Simulation summary

## Ge3 S1 Se3 Te2 (P3m1)
r²SCAN+D3(BJ) results
density of states within about 0.2 eV of the Fermi level: 0.424 states/eV per atom

## Cu2 Mg1 Sn1 Te4 (I-42m)
HSE06 results
calculated smallest direct gap: 0.986 eV
hole mass (harmonic mean over directions): 0.227 m_e

## Sc4AgNi2Hg (R-3m)
PET-OMat-S (machine-learned potential) results
lowest optical phonon at the zone centre (negative if imaginary): 44.57 cm⁻¹

## Ga2 Mg1 Te4 (I422), 4 GPa
SevenNet-l3i5 (machine-learned potential) results
volume: 27.0 Å³ per atom

## Hf1 O4 Sn1 (P-4m2), 6 GPa
HSE06 results
calculated smallest direct gap: 3.666 eV

## S1 Te1 (P63mc)
PBEsol results
density of states within about 0.2 eV of the Fermi level: 0.385 states/eV per atom
mean Fermi velocity: 2.554 10⁵ m/s
energy relative to the P1 structure: 411.2 meV/atom

## La2 O6 Sn1 Sr1 (R3), +1% (0001) biaxial strain
MACE-MPA-0 (machine-learned potential) results
energy relative to the unstrained cell: 2.219 meV/atom
mean in-plane stress, positive in tension: 2.171 GPa

## N2 Ta1 Y1 (P63/mmc)
SCAN+rVV10 results
calculated band gap: 0.00 eV

## C1 O2 (Pbcn)
HSE06+D3 results
mean electron mass: 0.71 electron masses

## C14H12N2O4 (P-1)
LDA results
remark: doubtful: it includes the strain energy of another functional's geometry
energy of formation: -0.37 eV per atom

## Hg2 Se5 Zn3 (R3m)
Stillinger-Weber (force field) results
elastic constant C44: 19.19 GPa
Poisson's ratio (Hill average): 0.325
longitudinal speed of sound in a polycrystal: 3.731 km/s
transverse speed of sound in a polycrystal: 1.901 km/s
elastic Debye temperature: 217.5 K

## In1 Mg1 (C2/m)
MS0 results
remark: doubtful
mean Fermi velocity: 11.63 10⁵ m/s

## O6 Sr1 W2 (C2/m)
PET-MAD-S 1.6 (machine-learned potential) results
shear modulus (Hill average): 49.36 GPa
Young's modulus (Hill average): 129.1 GPa
Poisson's ratio (Hill average): 0.308
longitudinal speed of sound in a polycrystal: 4.942 km/s
transverse speed of sound in a polycrystal: 2.604 km/s
elastic Debye temperature: 359.9 K

## H6VO3F3 (R3m)
HSE03 results
onset of strong absorption (10 per μm): 6.960 eV
reflectance at 589 nm: 3.699 %
refractive index at 589 nm: 1.476
extinction coefficient at 589 nm: 0.000
refractive index at 193 nm: 1.601
extinction coefficient at 193 nm: 0.001

## Al6 Co5 (Immm), +1.6% strain along the [100] axis, no transverse cell relaxation
r2SCAN results
density of states within about 0.4 eV of the Fermi level: 0.402 states/eV per atom
energy relative to the unstrained cell: 3.307 meV/atom
uniaxial stress, positive in tension: 5.368 GPa

## Al4 As8 Ga3 In1 (R3m)
PBEsol results
calculated band gap: 0.47 eV